We ran HSE on B_Y–V_Y in C-type Y2O3 (in the lowest-energy configuration along its migration path) (remark: a rival form or path lies close; not checked against measurements) and found that its P_min (q = -3, E_F at VBM), lowest principal value of the elastic dipole tensor P_ij (P > 0 for expansion) is -2.3 eV, its intermediate principal value of the force dipole tensor (elastic dipole, positive for dilation of the crystal) in the -3 charge state, E_F at the valence band top is 4.2 eV and its highest elastic dipole principal value for the defect with charge -3, Fermi level at the top of the valence band (expansion positive) is 23.1 eV.
We ran HSE on a Si_i center in low quartz (SiO2) (charge +3, spin 1/2, about C1 symmetry, nucleus: O with 2 Si at 1.62 to 1.65 Å, 2.53 Å from the atom with the most spin) (remark: this charge is never the stable one) and found that its p-projected spin magnetization within the atom's PAW sphere is 0.061 electrons.
When the reaction Sc(acac)2* + F* + Hacac(g) → Sc(acac)3* + HF(g) at a top Sc atom (originally bonded to 6 F) on six-coordinated surface site of ScF3(100) (1.62 nm^2 surface supercell) is calculated with r2SCAN+rVV10 (remark: not checked against measurements; a state may be metastable; crowded by its periodic images), the reaction energy of the ligand's uptake is 1.04 eV.
We ran rev-vdW-DF2 on CH3C(C)NH2* on Co(0001) and found that its closest C(ads)–Co(surf) contact is 1.87 Å, its closest N(ads)–Co(surf) contact is 2.08 Å, its longest intra-adsorbate C-C bond length is 1.50 Å, its longest C–H bond in the adsorbed species is 1.11 Å, its d(C–N) in the adsorbate is 1.48 Å and its d(N–H) in the adsorbate is 1.03 Å.
When the transition state for the gas-phase abstraction reaction Zn(CH3)2 + CH3 → Zn(CH2)(CH3) + CH4 (doublet PES) is calculated with ωB97X-D3(BJ), the length of the breaking C–H bond is 1.31 Å, the Mayer bond order of the breaking C–H bond is 0.56, the length of the forming C–H bond is 1.39 Å and the Mayer bond order (MBO) of the C–H bond being formed is 0.49.
When the reaction GaCl* + F* + HCl(g) → GaCl2* + HF(g) at the added Ga atom (originally bonded to 6 F) on GaF3(01-12) with one added GaF3 unit (2.01 nm² cell) is calculated with ωB97M-V//r2SCAN+rVV10 (remark: not checked against measurements), the reaction energy of the ligand's uptake is -0.16 eV.
When the gas-phase dissociative ionization e⁻ + SiMe3F → SiMe3 + F⁺ + 2 e⁻ is calculated with CCSD(T)//ωB97X-D3(BJ) (remark: not checked against measurements), the 0 K thermochemical threshold energy is 24.22 eV.
When a free-standing (111) film of 5 cation layers cut from polar orthorhombic (Pca21) Hf0.5Zr0.5O2 (polar axis c, Hf and Zr in alternate planes, with 4 H2O taken up on each face per 45 Å² cell) is calculated with one-shot HSE06 on r2SCAN+rVV10 orbitals and geometries (remark: not checked against measurements; includes the effect of the field from its faces' net charge), the slab energy in excess of the bulk crystal and free H2O at 0 K, divided by the total area of both surfaces is -0.104 J/m² and the excess energy over the bulk monoclinic (P21/c) polymorph and free H2O molecules at 0 K is 36.8 meV per cation.